Simulation summary

Crystal; Case; Functional; Remark; Minimum segregation energy over all sites, relative to the most stable bulk Ru site (negative if bound) [eV]
W at the Σ7 (21-30)[0001] STGB in hcp Ru; 1.64 solute atoms per nm²; RPBE; the same calculation in r2SCAN missed its lab check; -0.30